{"compound": "bilayer ThTe2I2", "method": "r²SCAN+rVV10", "remark": "this method failed a lab check: work of separation", "energy per unit area required to separate the layers [J m⁻²]": 0.216}
{"compound": "Pnma YF3(010)/I4/mmm Ba2ZnN2(001) interface", "method": "r²SCAN+rVV10", "work per unit area to separate the interface into two free surfaces [J m⁻²]": 0.37, "shortest nearest-neighbor distance across the interface [Å]": 2.81, "interfacial dipole [eV]": 0.07}